DFT results

r²SCAN+rVV10 predicts that LiInGaAsTe2 (Imm2) has an energy of formation of -0.6 eV/atom.

r2SCAN predicts that YCu2Ge2 (I4/mmm, tetragonal) has an energy of formation of -0.6 eV/atom.

r²SCAN+rVV10 gives CoTe2 (cobalt ditelluride) (P-3m1, trigonal) an energy of formation of -0.2 eV/atom. When CoTe2 (Pnnm) is measured, the formation enthalpy is -19.5 kcal/mol (measured at 603-723 K, corrected to 298 K with estimated heat capacity change, emf cell).

r²SCAN+U predicts that FeIr3O6 (R3) has an energy of formation of -0.9 eV/atom.